Q: What does r2SCAN give for trigonal Al6Ni3CoRu2 (space group P3m1)?
A: The density of states within about 0.4 eV of the Fermi level is 0.461 states/eV per atom.

Q: What does HSE06 give for a film, in (11-20) orientation, of Ni2ScLaSi2 (about 8 Å thick, orientation given in the ordered crystal's axes, with lutetium in place of the outermost lanthanum)?
A: The theoretical band gap is 0.00 eV.

Q: What does PBEsol give for monoclinic VSc2C2 (space group C2/c)?
A: The lowest optical phonon at the zone centre (negative if imaginary) is 143.7 cm⁻¹.

Task: estimate the PET-OMAD-S (machine-learned potential) result for tetragonal Zn4PtLa5 (110) (space group P4/mmm) (thickness t = 7.8 Å) (remark: doubtful: the cells may differ in a second way, such as a distortion that only some of them made, so their differences needn't come from the stated change).
Answer: surface energy 0.73 J/m²

Task: estimate the LDA result for cubic GaCuY2 (110) (space group Fm-3m) (thickness t = 9.9 Å) (remark: doubtful: it includes the strain energy of another functional's geometry).
Answer: surface energy 1.25 J/m²

Task: estimate the r2SCAN result for Ga(Si) in trigonal Al3FeTi3Si2 (space group P31m) (1/6 substitution).
Answer: lattice constant a 6.392 Å, lattice constant c 3.746 Å, mean distance from the doped site to its 9 nearest neighbours 2.657 Å and change in volume per atom 0.591 %

Q: What does r²SCAN+SOC give for cubic BiAg16Ca4Sb3 (space group P-43m)?
A: The density of states within about 0.4 eV of the Fermi level is 0.340 states/eV per atom.

Q: What does HSE06 give for the (001) surface of Pb2HgF6 (space group Immm) (12.2 Å film)?
A: The surface energy is 0.21 J/m².